Simulation summary

compound, symmetry, theory, remark, ΔHf [eV atom⁻¹]
LiAgB2S4, I-4, r²SCAN, -, -0.64
rhombohedral AlSnSbTe4, R3m, HSE06, doubtful: it includes the strain energy of another functional's geometry, -0.26